[PBEsol] EuZnIn (Imm2, no. 44) (remark: doubtful): mean density of states in a window of roughly ±0.2 eV centred on EF = 1.728 states/eV per atom
[vdW-DF3-opt1] B5N4Sb (Imm2, no. 44): mean density of states in a window of roughly ±0.2 eV centred on EF = 0.166 states/eV per atom
[AM05] Sc5Al3 (P4/mmm): mean density of states in a window of roughly ±0.2 eV centred on EF = 0.821 states/eV per atom
[SCAN+rVV10] Ca2Ir2Al (Immm), -1.5% uniaxial strain along [001]: mean density of states in a window of roughly ±0.2 eV centred on EF = 0.419 states/eV per atom
[AM05] PdIn3Bi3 (I4mm, no. 107) (remark: doubtful): mean density of states in a window of roughly ±0.2 eV centred on EF = 0.472 states/eV per atom
[SCAN] Hf2S3Te (P3m1, no. 156): mean density of states in a window of roughly ±0.2 eV centred on EF = 0.207 states/eV per atom
[PBEsol] Ni3In2Bi (P6/mmm, no. 191), +2.25% biaxial strain in the (0001) plane: mean density of states in a window of roughly ±0.2 eV centred on EF = 0.722 states/eV per atom, energy relative to the unstrained structure = 11.30 meV per atom, mean in-plane stress σ∥ (positive = tensile) = 4.523 GPa
[rVV10] RhCu6Pt (P-6m2, no. 187): mean density of states in a window of roughly ±0.2 eV centred on EF = 0.574 states/eV per atom
[HSE06] Ba2Pd2Ag (C2/c, no. 15), on the lattice of Sr2Pd2Ag: mean density of states in a window of roughly ±0.2 eV centred on EF = 0.358 states/eV per atom
[r2SCAN] dicalcium nitride (R-3m, no. 166): mean density of states in a window of roughly ±0.2 eV centred on EF = 0.267 states/eV per atom, mean magnitude of the group velocity on the Fermi surface = 5.144 10⁵ m/s
[PBEsol] Hf2CoMg (F-43m): mean density of states in a window of roughly ±0.2 eV centred on EF = 1.063 states/eV per atom, mean magnitude of the group velocity on the Fermi surface = 1.757 10⁵ m/s, spin polarization near the Fermi level = 41.72 %, highest spin moment of any atom = 0.518 μB
[PBEsol] Ta3B4 (Immm, no. 71), +2.4% biaxial strain in the (001) plane, other dimensions held: mean density of states in a window of roughly ±0.2 eV centred on EF = 0.284 states/eV per atom, energy relative to the unstrained structure = 24.80 meV per atom, mean in-plane stress σ∥ (positive = tensile) = 16.09 GPa